Calculated properties

## rhombohedral Sc3SbSe2Te4 (R3m, no. 160)
HISS results
calculated bandgap energy: 0.79 eV

## cubic TcRbF6 (Fm-3m, no. 225), +3% biaxial strain in the (110) plane
r2SCAN+rVV10 results
volume: 25.7 Å³/atom

## Fe3Rh (Pm-3m)
PET-OMat-S (machine-learned potential) results
remark: not the ground state
G_H: 64.00 GPa
Young's modulus (Voigt–Reuss–Hill average): 153.5 GPa
single-crystal elastic constant C11: 117.6 GPa
single-crystal elastic constant C12: 68.88 GPa
single-crystal elastic constant C44: 119.4 GPa
Poisson's ratio from the Hill-averaged bulk and shear moduli: 0.199

## orthorhombic Sn2Ge4SiC (Fmm2, no. 42), +1.6% uniaxial strain along [001]
r2SCAN meta-GGA results
unit cell dimension a: 7.833 Å
b: 7.927 Å
unit-cell edge length c: 11.37 Å
crystal density: 5.345 g cm⁻³
avg. NN distance r_NN: 2.264 Å
shortest center-to-vertex distance in the C coordination polyhedron: 2.067 Å